Calculated properties

| crystal | space group | theory | remark | formation energy from the elements [eV/atom] |
|---|---|---|---|---|
| trigonal NiAlCo | P3m1 | GGA-PBEsol | - | -0.14 |
| trigonal YGa$_5$N$_6$ | P$\bar{3}$m1 | PET-OMat-S+D3(BJ) (machine-learned potential) | - | -0.40 |
| cubic CaTlBi | F$\bar{4}$3m | GGA-PBEsol | - | -0.30 |
| rhombohedral GaBAsSb | R3m | optB86b-vdW | - | 0.08 |
| hexagonal Zn$_4$InScO$_7$ | P6$_3$/mmc | LDA | doubtful: it includes the strain energy of another functional's geometry | -2.03 |
| Sb4S3Te3 | C2/m | PBE+D3(BJ) | - | -0.21 |
| monoclinic CSi$_9$ | Cm | optB88-vdW | doubtful: it includes the strain energy of another functional's geometry | 0.11 |
| tetragonal Ba$_2$TiPbO$_6$ | P4/mmm | r²SCAN | - | -2.63 |
| trigonal VTa | P$\bar{3}$m1 | rSCAN | - | 0.37 |
| rhombohedral Li$_2$SbNbO$_6$ | R$\bar{3}$ | MACE-MPA-0 (machine-learned potential) | - | -2.22 |
| HfTaV2Si4 | Pmmm | RPBE | doubtful: it includes the strain energy of another functional's geometry | -0.24 |
| trigonal ReSSe | P$\bar{3}$m1 | PBE+D3(BJ) | - | -0.27 |